Computed values

| crystal | case | method | remark | bond distance of the new Cl–Sn bond in the final state [Å] |
|---|---|---|---|---|
| fluorinated rutile SnO2(110) (9.3 F/nm²) | ligand transfer F* + SiCl4 → Cl* + SiFCl3, which hands Cl to a top Sn atom (originally bonded to 5 O and 1 F), 1.29 nm² cell | r²SCAN+rVV10 | sensitive to the slab's thickness | 2.31 |